formula & space group & method & enthalpy of formation [eV per atom] \\
\hline
Pb$_3$CdS$_4$ & #166 & PBEsol & -0.54 \\
AgZnPS$_4$ & #82 & PET-OMat-S+D3(BJ) (machine-learned potential) & -0.44 \\
TaCoNiAl & #99 & PBEsol & -0.44 \\
Y4PS3 & Pm-3m & PBEsol & -2.07 \\
Ti$_3$AlB & #221 & PET-OMAD-S (machine-learned potential) & -0.40 \\
Ru$_2$GeHf & #123 & MACE-MPA-0 (machine-learned potential) & -0.56 \\
TiMo$_2$CN$_2$ & #187 & SevenNet-0 (machine-learned potential) & -0.64 \\
RuCuAl2 & P4/mmm & PBEsol & -0.51 \\